First-principles data

bare Co(0001), Al atom (in CH3Al; bonded to C, and to 3 Co of the surface) of reacted AlMeCl2 (split into CH3Al (on Co) and 2 × Cl (on Co)), coverage 1.19 per nm²
functional: r2SCAN+rVV10
remark: other products may be lower
aluminum–carbon bond length: 1.94 angstrom
closest Al–Co contact distance to the surface: 2.41 angstrom
longest Al–Co(surf) bond length: 2.43 angstrom
z coordinate relative to the highest non-hydrogen atom of the slab without adsorbate: 1.9 angstrom